Q: What does PET-OMAD-S (machine-learned potential) give for LiGeP (space group R3m)?
A: The formation enthalpy is -0.36 eV/atom.

Q: What does HSEsol give for Ag2NaAsSe4 (space group I-4) (on the lattice of Ag2CuAsSe4)?
A: The calculated band gap E_g is 1.36 eV.

Task: estimate the DFT-r2SCAN result for Au2CaGeSe2Te2 (space group C2).
Answer: orientationally averaged effective hole mass (harmonic average) 0.789 m₀

Task: estimate the SOGGA result for KAgZn3S4 (space group Cm).
Answer: electron band mass 0.19 m₀

Q: What does r2SCAN+rVV10 give for Al4N2PAs (space group P-42m)?
A: The density of states within about 0.2 eV of the Fermi energy is 0.118 states/eV per atom.

Q: What does r2SCAN+D3(BJ)-ATM give for MoP2 (space group Cmc21)?
A: The mean atomic volume is 14.6 A^3/atom.

Task: estimate the r2SCAN+D4 result for Ba2NF (space group R-3m) (+2.4% biaxial strain in the (0001) plane) (remark: without LO-TO splitting).
Answer: highest-frequency Γ mode without LO–TO splitting 369 1/cm

Q: What does r2SCAN+D3(BJ) give for NaNb3O8 (space group C2/c)?
A: The formation enthalpy is -2.86 eV/atom.

Task: estimate the DFT-PBEsol result for Na2YBiO4 (space group P2/m) (at 5 GPa).
Answer: calculated band gap E_g 2.23 eV

Q: What does PET-OMat-S (machine-learned potential) give for Ta10NbV (space group C2/m)?
A: The lowest q = 0 optical phonon frequency ν_opt (minus sign if imaginary) is 73.12 1/cm.

Task: estimate the DFT-PBEsol result for SnGe4SiN8 (space group R3m).
Answer: C13 94.20 GPa, C33 495.9 GPa, C44 148.6 GPa, ν_VRH 0.216, estimated Vickers hardness (empirical correlation) 24.46 GPa and longitudinal wave velocity of the polycrystalline aggregate 8.368 km/s

Q: What does DFT-r2SCAN give for ordered Sn0.1Si0.4Ge0.5 (space group Imm2)?
A: The mean atomic volume is 22.6 A^3/atom.